amorphous SiO2 with 4.1 OH per nm², band of the antisymmetric deformation of CH3 bonded to C (mixed with the antisymmetric deformation of CH3 bonded to N; scissor of CH2 bonded to C and N; 5 modes per cell) at the reacting site before the step (O)2Hf(NEtMe)2* + H2O → (O)2Hf(NEtMe)(OH)* + HNEtMe (earlier: Hf(NEtMe)4 binds at O-H and loses NEtMe as HNEtMe, then the grafted group loses NEtMe as HNEtMe to another O-H), 1.5 nm² cell | r2SCAN+rVV10 (remark: not checked against measurements; one small patch, and a learned potential made the glass) | I$_{IR}$ per cell (E ⊥ surface) 3.4 km/mol
(2×1) reconstruction of clean Si(001), band of the rock of GeH3 bonded to Ge (2 modes per cell) at the reacting site after the step GeH4(g) → GeH3* + H* (at neighbouring atoms of two dimers in one row (bare Si and bare Ge)), A$_{cell}$ = 2.4 nm² | r2SCAN+rVV10 (remark: not checked against measurements; the product may have lower forms) | I$_{IR}$ per cell (E ⊥ surface) 0.7 km/mol
amorphous HfO$_{2}$ slab bearing 6.7 OH per square nanometer of surface, band of the O-H stretch of OH bonded to two Hf (one mode per cell) at the reacting site after the step O-H* + MoO2Cl2 → O-MoO2Cl* + HCl, A$_{cell}$ = 1.2 nm² | DFT-PBEsol (remark: not checked against measurements; one small patch, and a learned potential made the glass; the product may have lower forms; rough, from few k-points) | in-plane IR intensity per cell (x + y) 30 km/mol
a-Si$_{3}$N$_{4}$ with NH$_{2}$ and NH surface densities of 4.3 and 4.3 nm⁻², band of the bend of NH bonded to Hf and Si (mixed with the Si-N stretch of NH bonded to Hf and Si; Hf-N stretch of NH bonded to Hf and Si; one mode per cell) at the reacting site after the step N-H* + HfCl4 → N-HfCl3* + HCl, A$_{cell}$ = 1.2 nm² | DFT-PBEsol (remark: not checked against measurements; one small patch, and a learned potential made the glass; the product may have lower forms) | I$_{IR}$ per cell (E ⊥ surface) 180 km/mol